## gallium nitride, nearest-neighbor Cd_{Ga}–Sn_{Ga} pair, charge 0, atom: Cd with 4 N at 2.16 to 2.21 Å, part of the defect
r2SCAN results
QTAIM atomic charge of Cd in the ground state: 0.98 e

## hafnium nitride (Fm-3m, No. 225), vacancy-mediated migration of Cd, occupying the N lattice site, associated with a missing N atom
r2SCAN results
QTAIM charge of Cd in the ground-state configuration: -1.43 e
μ(Cd) in the lowest-energy state: 0 Bohr magnetons
ΔV_rel (ground state): 18.1 Å^3
shortest Cd-Hf distance in the lowest-energy state: 2.50 Å
shortest Cd-N distance in the lowest-energy state: 3.22 Å